Calculated properties

1. the gas-phase ligand exchange AlF3 + In(CH3)3 → Al(CH3)F2 + In(CH3)2F: ωB97X-D3(BJ) reaction entropy at 298 K and 1 bar 6.4 J/(mol K), zero-point contribution to the reaction enthalpy 1.3 kJ/mol
2. protolytic elimination of HCl from ReCl5 + CH3OH to form Re(CH3O)Cl4 in the gas phase: ωB97X-D3(BJ) reaction entropy at 298 K and 1 bar -10.8 J/(mol K), zero-point contribution to the reaction enthalpy -8.8 kJ/mol
3. the gas-phase abstraction SiH2I2 + CF3 → SiHI2 + CHF3: ωB97X-D3(BJ) reaction entropy at 298 K and 1 bar 4.3 J/(mol K), zero-point contribution to the reaction enthalpy 10.5 kJ/mol
4. gas-phase formation of MoH(O)2F and SiF(CH3)3 from MoO2F2 and SiH(CH3)3 via ligand exchange: ωB97X-D3(BJ) reaction entropy at 298 K and 1 bar 8.1 J/(mol K), zero-point contribution to the reaction enthalpy -2.4 kJ/mol
5. abstraction Ta(CH3O)5(g) + O(g) → Ta(CH3O)4(HCHO)(g) + OH(g): ωB97X-D3(BJ) reaction entropy at 298 K and 1 bar 30.1 J/(mol K), zero-point contribution to the reaction enthalpy -16.1 kJ/mol
6. formation of GeH2BrSiBr3 from SiBr4 and GeH2 via gas-phase insertion: ωB97X-D3(BJ) reaction entropy at 298 K and 1 bar -140.5 J/(mol K), zero-point contribution to the reaction enthalpy 14.3 kJ/mol
7. gas-phase protolysis Ni(CH2CHCH2)Cp + HBr → Ni(CH2CHCH2)Br + CpH: ωB97X-D3(BJ) reaction entropy at 298 K and 1 bar 43.7 J/(mol K), zero-point contribution to the reaction enthalpy 9.1 kJ/mol
8. protolytic elimination of CH3OH from Ta(CH3O)5 + N2H4 to form Ta(NH2NH)(CH3O)4 in the gas phase: ωB97X-D3(BJ) reaction entropy at 298 K and 1 bar -21.4 J/(mol K), zero-point contribution to the reaction enthalpy -0.9 kJ/mol
9. the gas-phase reaction Sc(OMe)3 + NH3 → Sc(NH2)(OMe)2 + MeOH: PBE0-D3(BJ) (remark: not checked against measurements) reaction entropy at 298 K and 1 bar 16 J/(mol K)
10. protolytic elimination of CH4 from AlH(CH3)2 + H2O2 to form AlH(CH3)(OOH) in the gas phase: ωB97X-D3(BJ) reaction entropy at 298 K and 1 bar -37.7 J/(mol K), zero-point contribution to the reaction enthalpy 3.5 kJ/mol
11. gas-phase abstraction pathway from Si(OCH3)4 + CH3 to Si(OCH2)(OCH3)3 + CH4: ωB97X-D3(BJ) reaction entropy at 298 K and 1 bar 6.6 J/(mol K), zero-point contribution to the reaction enthalpy 2.1 kJ/mol
12. the gas-phase abstraction Cu(Me-amd) + O → Cu(CH3NC(CH2)NCH3) + OH, Me-amd: N,N'-dimethylacetamidinate: ωB97X-D3(BJ) reaction entropy at 298 K and 1 bar 17.3 J/(mol K), zero-point contribution to the reaction enthalpy -14.1 kJ/mol
13. the gas-phase ligand exchange TaHBr4 + AlH3 → TaH2Br3 + AlH2Br: ωB97X-D3(BJ) reaction entropy at 298 K and 1 bar 20.1 J/(mol K), zero-point contribution to the reaction enthalpy 5.8 kJ/mol
14. gas-phase Ir(hfac)(CO)2 + HCOOH ⟶ Ir(HCOO)(CO)2 + Hhfac, Hhfac: hexafluoroacetylacetone (enol), hfac: hexafluoroacetylacetonate: ωB97X-D3(BJ) reaction entropy at 298 K and 1 bar 14.6 J/(mol K), zero-point contribution to the reaction enthalpy 1.2 kJ/mol
15. gas-phase abstraction Cu(P(CH3)3)(acac) + CH3 → Cu(P(CH2)(CH3)2)(acac) + CH4, acac: acetylacetonate: ωB97X-D3(BJ) reaction entropy at 298 K and 1 bar -12.3 J/(mol K), zero-point contribution to the reaction enthalpy 6.2 kJ/mol
16. gas-phase protolysis Pt(CH3)2Cp(OH) + H2O → Pt(CH3)Cp(OH)2 + CH4: ωB97X-D3(BJ) reaction entropy at 298 K and 1 bar -20.5 J/(mol K), zero-point contribution to the reaction enthalpy 2.7 kJ/mol
17. gas-phase ligand exchange MoH2(EtCp)2 + SiH3N(CH3)2 → MoH(N(CH3)2)(EtCp)2 + SiH4: ωB97X-D3(BJ) reaction entropy at 298 K and 1 bar -56.4 J/(mol K), zero-point contribution to the reaction enthalpy -3.5 kJ/mol
18. gas-phase formation of TiH4 and BH2I from TiH3I and BH3 via ligand exchange: ωB97X-D3(BJ) reaction entropy at 298 K and 1 bar -2.8 J/(mol K), zero-point contribution to the reaction enthalpy -4.4 kJ/mol
19. the gas-phase protolysis HfCl4 + (CH3)2NNH2 → Hf(CH3N(CH3)NH)Cl3 + HCl: ωB97X-D3(BJ) reaction entropy at 298 K and 1 bar -22.7 J/(mol K), zero-point contribution to the reaction enthalpy -12.6 kJ/mol
20. the gas-phase ligand exchange TaH3Cp2 + Zn(C2H5)2 → TaH2(C2H5)Cp2 + ZnH(C2H5): ωB97X-D3(BJ) reaction entropy at 298 K and 1 bar -20.5 J/(mol K), zero-point contribution to the reaction enthalpy 1.2 kJ/mol
21. the gas-phase abstraction Al(CH3)2Cl + F → Al(CH2)(CH3)Cl + HF: ωB97X-D3(BJ) reaction entropy at 298 K and 1 bar 14.5 J/(mol K), zero-point contribution to the reaction enthalpy -8.1 kJ/mol
22. protolytic elimination of HF from AlF3 + HBr to form AlBrF2 in the gas phase: ωB97X-D3(BJ) reaction entropy at 298 K and 1 bar 7.9 J/(mol K), zero-point contribution to the reaction enthalpy 4.8 kJ/mol
23. protolytic elimination of HCl from SiCl(OH)3 + H2O to form Si(OH)4 in the gas phase: ωB97X-D3(BJ) reaction entropy at 298 K and 1 bar -15.8 J/(mol K), zero-point contribution to the reaction enthalpy -3.7 kJ/mol
24. gas-phase ligand exchange MnCp2 + AlCl3 → MnCpCl + AlCpCl2: ωB97X-D3(BJ) (remark: a ground state's spin is unsure) reaction entropy at 298 K and 1 bar 7.3 J/(mol K), zero-point contribution to the reaction enthalpy 4.4 kJ/mol
25. gas-phase formation of RhClF5 and TiCl3F from RhF6 and TiCl4 via ligand exchange: ωB97X-D3(BJ) reaction entropy at 298 K and 1 bar 40.5 J/(mol K), zero-point contribution to the reaction enthalpy -3.4 kJ/mol
26. the gas-phase protolysis SiHI2OH + H2O → SiI2(OH)2 + H2: ωB97X-D3(BJ) reaction entropy at 298 K and 1 bar -27.8 J/(mol K), zero-point contribution to the reaction enthalpy -15.3 kJ/mol
27. protolytic elimination of CH4 from Al(CH3)(OH)2 + H2O to form Al(OH)3 in the gas phase: ωB97X-D3(BJ) reaction entropy at 298 K and 1 bar -30.9 J/(mol K), zero-point contribution to the reaction enthalpy 4.3 kJ/mol
28. the gas-phase abstraction Ta((CH3)3CN)(N(CH3)2)3 + OH → Ta(CH3C(CH2)(CH3)N)(N(CH3)2)3 + H2O: ωB97X-D3(BJ) reaction entropy at 298 K and 1 bar 25.5 J/(mol K), zero-point contribution to the reaction enthalpy -5.1 kJ/mol
29. bimolecular oxidative-addition reaction between CoH(PF3)3(g) and SiH2Cl2(g) producing CoH2(SiHCl2)(PF3)3(g): ωB97X-D3(BJ) reaction entropy at 298 K and 1 bar -193.9 J/(mol K), zero-point contribution to the reaction enthalpy 7.0 kJ/mol
30. oxygen atom transfer between VOCl3 and CO to give VCl3 and CO2 in the gas phase: ωB97X-D3(BJ) reaction entropy at 298 K and 1 bar 12.1 J/(mol K)
31. gas-phase abstraction Rh(EtCp)(CO)2 + F → Rh(cyclo[C(CHCH3)CHCHCHCH])(CO)2 + HF: ωB97X-D3(BJ) reaction entropy at 298 K and 1 bar 25.2 J/(mol K), zero-point contribution to the reaction enthalpy -13.5 kJ/mol
32. the gas-phase protolysis Pt(MeCp)(CH3)Cl2 + HCl → Pt(MeCp)Cl3 + CH4: ωB97X-D3(BJ) reaction entropy at 298 K and 1 bar -7.5 J/(mol K), zero-point contribution to the reaction enthalpy 5.1 kJ/mol